Calculated properties

thermal atomic layer deposition of ruthenium on Ru(10-11) with Ru(C6H6)(CHD) as precursor and H2O as co-reactant (doses: 10 Pa for 2 s then 100 Pa for 10 s, with 5 s purges, chd: 1,3-cyclohexadiene) was studied in a mean-field microkinetic model on RPBE//rev-vdW-DF2 (worse than guessing on published processes) (remark: this model missed its lab check; the model has no sink for the precursor's carbon, so any that stays limits growth; no growth of Ru; that may be false, as this functional puts deposition too far uphill), where its net growth per cycle of ruthenium at a deposition temperature of 100 °C equals 0.00 atoms/nm², its net growth per cycle of ruthenium at a deposition temperature of 200 °C equals 0.00 atoms/nm², its net growth per cycle of ruthenium at a deposition temperature of 300 °C equals 0.00 atoms/nm² and its net growth per cycle of ruthenium at a deposition temperature of 400 °C equals 0.00 atoms/nm².